Within r2SCAN+rVV10, LaAuTe$_{2}$ in No. 57 is found to have an E$_{form}$ of -1.2 eV/atom.
KSrNb2O6 in P4/mmm was studied in DFT (r2SCAN), where its E$_{form}$ equals -3.0 eV/atom.
Within DFT (r2SCAN), half-Heusler LiMgP is found to have an E$_{form}$ of -0.9 eV/atom.
rock-salt yttrium monosulfide was studied in DFT (r2SCAN), where its E$_{form}$ equals -2.3 eV/atom.
Ti2CuSb3 in P-4m2 was studied in DFT (r2SCAN), where its E$_{form}$ equals -0.3 eV/atom.
Within DFT (r2SCAN), EuAu$_{2}$Hg in No. 63 is found to have an E$_{form}$ of -0.6 eV/atom.
Within HSE06+D3, ZrSe2 in P-3m1 is found to have an E$_{form}$ of -1.5 eV/atom.
Within DFT (r2SCAN), WNiB in Pnma is found to have an E$_{form}$ of -0.4 eV/atom.
Within DFT (r2SCAN), Rh4Sb3Te5 in R3 is found to have an E$_{form}$ of -0.5 eV/atom.
Within DFT (r2SCAN), Sc$_{3}$In$_{5}$O$_{12}$ in No. 230 is found to have an E$_{form}$ of -2.3 eV/atom.
Bi$_{16}$CdNi$_{7}$O$_{48}$ in No. 12 was studied in r2SCAN+U, where its E$_{form}$ equals -1.1 eV/atom.
CuMn$_{2}$F$_{9}$ in No. 164 was studied in DFT (r2SCAN), where its E$_{form}$ equals -2.5 eV/atom.
CoSb2-type rhodium diphosphide was studied in DFT (r2SCAN), where its E$_{form}$ equals -0.7 eV/atom.
Within r2SCAN+rVV10, KDyZnSe$_{3}$ in No. 63 is found to have an E$_{form}$ of -1.6 eV/atom.
Ba$_{24}$FeSn$_{7}$O$_{40}$ in No. 5 was studied in DFT (r2SCAN), where its E$_{form}$ equals -2.5 eV/atom.
Within r2SCAN+U, Cu$_{11}$Mn$_{13}$O$_{32}$ in No. 12 is found to have an E$_{form}$ of -1.5 eV/atom.
Within DFT (r2SCAN), LuRu$_{3}$B$_{2}$ in No. 191 is found to have an E$_{form}$ of -0.5 eV/atom.
olivine-type CaYGaO4 in Pnma was studied in hybrid DFT (HSE06), where its E$_{form}$ equals -3.0 eV/atom.
Cd12Zn4SeS15 in R3m was studied in r2SCANh, where its E$_{form}$ equals -0.9 eV/atom.
Within DFT (r2SCAN), Ba$_{3}$Ga$_{2}$O$_{6}$ in No. 15 is found to have an E$_{form}$ of -2.6 eV/atom.
Be$_{35}$WSe$_{36}$ in No. 156 was studied in DFT (r2SCAN), where its E$_{form}$ equals -0.8 eV/atom.
Fe3B4 in Immm was studied in DFT (r2SCAN), where its E$_{form}$ equals -0.2 eV/atom.
Within DFT (r2SCAN), NdPtSn in No. 62 is found to have an E$_{form}$ of -1.1 eV/atom.
Within DFT (r2SCAN), Ca$_{2}$Pd$_{3}$Cu in No. 166 is found to have an E$_{form}$ of -0.6 eV/atom.